Computed values

Q: What does PBE give for a CV2(010) slab (Pbcn) (8.6 Å slab)?
A: The γ_surf is 3.3 J/m2.